Calculated properties

Formula & Space group & System & Functional & Result \\
\hline
monoclinic ScHf$_{2}$TaC$_{4}$ & P2/m, #10 & neutral Hf vacancy (VHf) (site 1 of 2), 32-atom supercell & OFR2 & density of states within about 0.4 eV of the Fermi level 0.281 states/eV per atom \\
trigonal Yb$_{3}$Si$_{5}$ & P31m, #157 & - & optB86b-vdW & density of states within about 0.4 eV of the Fermi level 0.381 states/eV per atom \\
rhombohedral Co$_{3}$NiAl$_{3}$ & R3m, #160 & Ru at the Co position (RuCo) (site 1 of 3), 8.33% Ru doping & PBEsol & density of states within about 0.4 eV of the Fermi level 1.027 states/eV per atom; spin polarisation near the Fermi level -41.86 %; largest spin moment on one atom 1.324 μB \\
monoclinic HfSe$_{3}$ & P2$_{1}$/m, #11 & - & r²SCAN+rVV10 & density of states within about 0.4 eV of the Fermi level 0.049 states/eV per atom \\
WMo2ReSe8 & Pm & - & TM & density of states within about 0.4 eV of the Fermi level 0.473 states/eV per atom \\
cubic PdNi$_{4}$In & F$\bar{4}$3m, #216 & Cu at the Ni position (CuNi), 25% Cu doping & LDA & density of states within about 0.4 eV of the Fermi level 1.020 states/eV per atom \\
monoclinic NbMoAs$_{2}$ & Pc, #7 & - & HISS & density of states within about 0.4 eV of the Fermi level 0.375 states/eV per atom \\
orthorhombic Mn$_{2}$Fe$_{3}$Ga$_{3}$ & Pmmm, #47 & - & LDA & density of states within about 0.4 eV of the Fermi level 0.762 states/eV per atom; spin polarisation near the Fermi level -37.02 %; largest spin moment on one atom 2.575 μB \\